NbNi in P4/mmm, No. 123 by RPA@PBEsol (remark: doubtful: it includes the strain energy of another functional's geometry) -> heat of formation -0.1 eV per atom; vs experiment: NbNi (phase not stated): formation enthalpy -45.2 kJ/mol, or -0.234 eV/atom
Ga3AlP2Sb2 in P3m1, No. 156 by DFT (LDA) -> heat of formation -0.3 eV per atom
Rh2ZnIn in P4/mmm by RPA@r2SCAN -> heat of formation -0.5 eV per atom
NbWTiC3 in Amm2, No. 38 by DFT (LDA) (remark: doubtful: it includes the strain energy of another functional's geometry) -> heat of formation -0.2 eV per atom